* gamma-CuTi (space group P4/nmm): DFT (PBE) volumetric mass density 6.402 g/cm3, mean nearest-neighbour distance 2.606 angstrom, length of lattice vector a 3.124 angstrom, c lattice constant 5.922 angstrom, d_min(Cu–any atom) 2.569 angstrom [measured: a = 3.12, c = 5.92 Å (B11); CuTi (amorphous): density = 6.25 g/cm³]
* tetragonal WS3 (space group P4/nmm): DFT (PBE) volumetric mass density 3.506 g/cm3, mean nearest-neighbour distance 2.227 angstrom, length of lattice vector a 6.368 angstrom, c lattice constant 6.540 angstrom, average S-site bond length (first coordination sphere) 2.287 angstrom
* rhombohedral Hg2SSe (space group R-3m): DFT (PBE) volumetric mass density 9.226 g/cm3, mean nearest-neighbour distance 2.828 angstrom, length of lattice vector a 4.020 angstrom, c lattice constant 19.76 angstrom, Hg-site bond length averaged over the 6 nearest neighbours 2.846 angstrom
* TaNbC2 (space group P-6m2): DFT (PBEsol) volumetric mass density 9.589 g/cm3, mean nearest-neighbour distance 2.124 angstrom, length of lattice vector a 3.678 angstrom, c lattice constant 4.402 angstrom, C-site bond length averaged over the 4 nearest neighbours 2.143 angstrom
* TaSi2CGe2 (space group P3m1): DFT (PBEsol) volumetric mass density 7.095 g/cm3, mean nearest-neighbour distance 2.187 angstrom, length of lattice vector a 3.081 angstrom, c lattice constant 11.23 angstrom, Ta-site bond length averaged over the 10 nearest neighbours 2.911 angstrom
* tetragonal ReCsS4 (space group I41/amd): DFT (PBEsol) volumetric mass density 3.804 g/cm3, mean nearest-neighbour distance 2.393 angstrom, length of lattice vector a 6.551 angstrom, c lattice constant 18.20 angstrom, average S-site bond length (first coordination sphere) 2.143 angstrom
* trigonal AlSc2N3 (space group P-3m1): DFT (PBEsol) volumetric mass density 4.296 g/cm3, mean nearest-neighbour distance 2.155 angstrom, length of lattice vector a 3.078 angstrom, c lattice constant 7.485 angstrom, Al-site bond length averaged over the 6 nearest neighbours 2.103 angstrom
* tetragonal Cu7Ag2Pd3 (space group P-4m2): DFT (PBEsol) volumetric mass density 10.36 g/cm3, mean nearest-neighbour distance 2.597 angstrom, length of lattice vector a 3.708 angstrom, c lattice constant 11.42 angstrom, Pd-site bond length averaged over the 12 nearest neighbours 2.646 angstrom
* NaPbI3 (space group Pm-3m): DFT (r2SCAN) volumetric mass density 4.026 g/cm3, mean nearest-neighbour distance 3.420 angstrom, length of lattice vector a 6.316 angstrom, Na-site bond length averaged over the 12 nearest neighbours 4.466 angstrom
* monoclinic Sn2ZnMgO6 (space group Cm): DFT (PBE) volumetric mass density 5.373 g/cm3, mean nearest-neighbour distance 2.011 angstrom, length of lattice vector a 11.32 angstrom, unit cell dimension b 3.252 angstrom, c lattice constant 7.509 angstrom, β (conventional cell) 109.0 °
* chalcopyrite AlCuSe2: DFT (PBE) volumetric mass density 4.623 g/cm3, mean nearest-neighbour distance 2.435 angstrom, length of lattice vector a 5.656 angstrom, c lattice constant 11.16 angstrom, Se-site bond length averaged over the 4 nearest neighbours 2.438 angstrom [measured: density = 4.7 g/cm³ (chalcopyrite), a = 5.6 Å (chalcopyrite, 300 K)]
* orthorhombic MoZrTe4 (space group Pmn21): PBE+D3(BJ) volumetric mass density 7.453 g/cm3, mean nearest-neighbour distance 2.774 angstrom, length of lattice vector a 3.488 angstrom, unit cell dimension b 6.783 angstrom, c lattice constant 13.14 angstrom, Zr-site bond length averaged over the 8 nearest neighbours 2.941 angstrom